DFT results

formula, symmetry, method, volume [Å³ per atom]
trigonal Ca₂TeF₂, P3̄m1, MACE-MPA-0 (machine-learned potential), 21.3